An atomically thin sheet of ordered NiGaS2Br1.5Cl0.5 was studied in DFT (r2SCAN), where its net magnetic moment μ equals 0.0 Bohr magnetons per atom. Within PBE+D3(BJ), an atomically thin sheet of Ta2Mo2O11 in R-3m, rhombohedral (N = 2 layers) is found to have an energy of cleavage of 0.5 J m-2.